With PET-MAD-S 1.6+D3(BJ) (machine-learned potential), we obtain for an atomically thin sheet of Bi2Br2ClI3 a mixing energy relative to isostructural Bi2Br3I3 and Bi2Cl3I3 sheets of 0.046 meV per atom.